DFT results

At the r2SCAN meta-GGA level, Cu interstitial migration in cubic scandia [Ia-3, cubic] (path: the lowest for long-range travel, charge +2) (remark: a rival form or path lies close; the supercell may bias an open shell's anisotropy; it may have changed its form; not checked against measurements) shows a migration energy at -2% biaxial strain in the (001) plane for the most favorable orientation of 0.679 eV.